crystal	space group	system	method	remark	result
orthorhombic disilicon dinitride oxide	Cmc2_1, No. 36	aluminum–aluminum complex (Al_{Si}–Al_{Si}), charge state 0, C1 symmetry	RPBE at r²SCAN's lattice	-	Al-O bond distance at the defect site 1.712 Å
bare w-ZnO(10-10)	-	Al atom (in C4H10AlO; bonded to O and C, and to 2 O of the surface) of the adsorbed product of the step AlMe2(OiPr) → AlMe(OiPr)* + Me*, θ = 0.75 nm⁻²	r²SCAN+rVV10	the product may have lower forms	Al-O bond distance 1.81 Å; Al-C bond distance 1.95 Å; minimum adsorbate–substrate bond length d(Al–O) 1.81 Å; Al-O bond length to surface (max) 1.88 Å; Δz above the uppermost heavy atom of the adsorbate-free surface 1.3 Å
hydroxylated α-Al2O3(0001), with 15.3 bridging OH per nm²	-	Al atom (in C4H10AlO; bonded to O and C, and to 2 O of the surface) of the adsorbed product of the step O-AlEt2* + H2O2 → O-AlEt(OEt)* + H2O (earlier: AlEt3 monomer binds at O-H and loses Et as C2H6), coverage 0.73 per nm²	r²SCAN+rVV10	the product may have lower forms	Al-O bond distance 1.76 Å; Al-C bond distance 1.98 Å; minimum adsorbate–substrate bond length d(Al–O) 1.77 Å; Al-O bond length to surface (max) 1.86 Å; Δz above the uppermost heavy atom of the adsorbate-free surface 1.4 Å